{"compound": "Ag2Cu2TiTe4", "space_group": "I-42m", "method": "PET-MAD-S 1.6 (machine-learned potential)", "remark": "without LO-TO splitting", "top zone-centre optical mode [1/cm]": 267}
{"compound": "TiTeSe2S2", "space_group": "P-1", "system": "+1.2% biaxial strain in the (100) plane", "method": "rVV10", "strain-induced change in total energy [meV atom⁻¹]": 1.694, "average in-plane normal stress (+ tensile, − compressive) [GPa]": 0.915}
{"compound": "Cd2ZnSTe2", "space_group": "Imm2", "method": "DFT (r2SCAN)", "volume per atom [Å3/atom]": 29.4}
{"compound": "In3GaP3As", "space_group": "Amm2", "system": "+3% biaxial strain in the (001) plane, other dimensions held", "method": "DD-r²SCANH", "calculated band gap [eV]": 0.87}